Task: estimate the DFT-LDA result for Li8Cd4Sn3Pd in Pm-3m, cubic.
Answer: average DOS within approximately ±0.4 eV of the Fermi level 0.300 states/eV per atom

Q: What does PBE+D3(BJ) give for Ti2S2Se in P-3m1?
A: The cell length a is 3.631 Å, the unit-cell edge length c is 9.611 Å, the ρ is 3.614 g cm⁻³, the mean distance to the closest neighbouring atom is 2.333 Å and the mean spacing of neighbouring layers is 9.611 Å.

Task: estimate the r2SCAN+D3(BJ)-ATM result for neutral antisite tellurium on the selenium sublattice (Te_Se) (site 1 of 2) in a sheet of MoSeTe (calculated in a cell of 36 atoms) (remark: doubtful).
Answer: electron affinity 4.94 eV

Task: estimate the PET-OMat-S (machine-learned potential) result for ordered Hf0.5Zr0.5NiSn in R3m, rhombohedral.
Answer: average volume per atom 19.1 Å³/atom